Computed values

## V4MnFe3 (space group P4/mmm)
DFT-r2SCAN results
formation enthalpy: -0.10 eV/atom